1. MnSe (manganese selenide) in Amm2: r²SCAN shifted to the HSE06 gap long-wavelength index of refraction 2.57, high-frequency relative permittivity 6.60, refractive index at 589 nm 2.82, long-wavelength birefringence 0.085, Δn at 589 nm 0.108, direct absorption onset at α = 1 μm⁻¹ 2.68 eV; vs experimental value: MnSe (Fm-3m): refractive index = 2.83 (long-wavelength limit, n infinity); MnSe (α, Fm-3m): electronic permittivity = 8 (between 0.1 and 1.0 eV, infrared reflectivity dispersion analysis)
2. RbNbO(AsO₄)Cl in P4/nmm: r²SCAN shifted to the HSE06 gap long-wavelength index of refraction 1.73, high-frequency relative permittivity 3.00, refractive index at 589 nm 1.76, long-wavelength birefringence 0.104, Δn at 589 nm 0.110, reciprocal dispersive power 35
3. CsRbSn₂Bi₂ in P3m1: r²SCAN shifted to the HSE06 gap + spin-orbit coupling long-wavelength index of refraction 4.21, high-frequency relative permittivity 17.7, refractive index at 589 nm 3.67, long-wavelength birefringence 0.882, Δn at 589 nm 0.822, direct absorption onset at α = 1 μm⁻¹ 0.26 eV
4. Cs2AgCeI6 in Fm-3m: r²SCAN+U shifted to the HSE06 gap long-wavelength index of refraction 1.85, high-frequency relative permittivity 3.43, refractive index at 589 nm 1.90, reciprocal dispersive power 27, direct absorption onset at α = 1 μm⁻¹ 4.45 eV, computed absorption onset relative to the band gap 0.65 eV